Computed values

Calculations on Te3Se (C2/m) with rev-vdW-DF2 yield a ρ_calc of 6.46 g/cm3, a formation energy with respect to competing phases of 56 meV per atom and an electronic density of states at the Fermi level N(E_F) of 0.54 per eV per atom.
Calculations on Tm4RhAg (F-43m) with r2SCAN yield a ρ_calc of 10.26 g/cm3, a formation energy with respect to competing phases of -8 meV per atom and an electronic density of states at the Fermi level N(E_F) of 0.76 per eV per atom.
Calculations on Ag2HgSiTe4 (I-4) with r2SCAN+rVV10 yield a ρ_calc of 6.38 g/cm3, a formation energy with respect to competing phases of 10 meV per atom and an E_coh per atom of 2.84 eV atom⁻¹.
Calculations on Sc3HgN (Pm-3m) with r2SCAN yield a ρ_calc of 6.70 g/cm3, a formation energy with respect to competing phases of -106 meV per atom, an E_coh per atom of 4.71 eV atom⁻¹ and an electronic density of states at the Fermi level N(E_F) of 0.16 per eV per atom.
Calculations on O'3-NaMnO2 with r2SCAN+U yield a ρ_calc of 4.23 g/cm3 and a formation energy with respect to competing phases of -62 meV per atom. Experimentally, NaMnO2 (β, Pmmn) has a density of 4.2 g/cm³.
With r2SCAN, we obtain for Ca3Ag4 (R-3) a ρ_calc of 5.38 g/cm3, a formation energy with respect to competing phases of 32 meV per atom, an E_coh per atom of 2.80 eV atom⁻¹ and an electronic density of states at the Fermi level N(E_F) of 0.41 per eV per atom.
With r2SCAN+U, we obtain for quadruple perovskite AgCu3V4O12 a ρ_calc of 6.00 g/cm3, a formation energy with respect to competing phases of 62 meV per atom and an electronic density of states at the Fermi level N(E_F) of 0.07 per eV per atom.
With r2SCAN+rVV10, we obtain for wurtzite-stannite Li2CdGeS4 a ρ_calc of 3.24 g/cm3, a formation energy with respect to competing phases of -11 meV per atom and an E_coh per atom of 3.61 eV atom⁻¹.
Calculations on antifluorite Mg2Si with r2SCAN yield a ρ_calc of 2.01 g/cm3, a formation energy with respect to competing phases of -87 meV per atom and an E_coh per atom of 2.90 eV atom⁻¹. In the lab, it shows a density of 2 g/cm³ (293 K, approximate value).
With r2SCAN+rVV10, we obtain for Ca3AsP2 (P-62m) a ρ_calc of 2.89 g/cm3, a formation energy with respect to competing phases of 10 meV per atom and an E_coh per atom of 4.08 eV atom⁻¹.
With r2SCAN, we obtain for Cr8O21 (P-1) a ρ_calc of 3.09 g/cm3, a formation energy with respect to competing phases of 25 meV per atom and an E_coh per atom of 4.82 eV atom⁻¹.
With r2SCAN+rVV10, we obtain for Ta5W3 (P4/mmm) a ρ_calc of 17.82 g/cm3, a formation energy with respect to competing phases of 1 meV per atom, an E_coh per atom of 8.45 eV atom⁻¹ and an electronic density of states at the Fermi level N(E_F) of 0.85 per eV per atom.